First-principles data

a ferroelectric Pca2_1 ZrO₂(001) film sandwiched between W(110) electrodes under short-circuit conditions (8 cation planes thick, bcc W strained to fit the film, abrupt single-domain model, polarization counted from cubic fluorite, with 1/2 O added for each outermost cation at its top interface, polarized toward the top interface) was studied in RPBE on r2SCAN+rVV10 geometries (remark: not checked against measurements; includes any change in the interface's reconstruction), where its O insertion energy at the stoichiometric interface (μO from O₂ at 0 K, no correction applied) equals -3.44 eV per O added.